| Crystal | Case | Functional | Bader charge of the reacting Zr atom at the transition state [e] | Bader charge of the reacting O atom at the transition state [e] | Bader charge of the reacting Hf atom at the transition state [e] | Bader charge of the reacting Cl atom at the transition state [e] |
|---|---|---|---|---|---|---|
| hydroxylated monoclinic ZrO₂(-111) with 4.5 bridging OH nm⁻² | reaction [C5H13O2Si]* + HfCl4 → Cl* + [C5H13O2Si]HfCl3* at a full inhibitor layer of trimethoxy(propyl)silane (bound by Si(nPr)(OMe)3 + H* → SiC5H13O2* + CH4O; 2.3 per nm²), less one molecule per cell,, cell footprint 1.33 nm² | r2SCAN+rVV10 | 2.70 | -1.38 | 2.56 | -0.66 |